Computed values

## α-cristobalite SiO2 (101) with silanol number αOH = 4.9 nm⁻² (single silanols), C atom (in C8H19HfN2O2; bonded to 3 H and C; C-C 1.53 Å; one of 2 alike) of the adsorbed product of the step O-Hf(NEtMe)3* + AcOH → O-Hf(NEtMe)2(OAc)* + HNEtMe (earlier: Hf(NEtMe)4 binds at O-H and loses NEtMe as HNEtMe), θ = 0.61 nm⁻²
PBEsol ΔSCF on r2SCAN+rVV10 geometries results
remark: not checked against measurements; the product may have lower forms
ΔBE(C 1s) vs. C bonded to 3 H and C in AcOH(g): -1.88 eV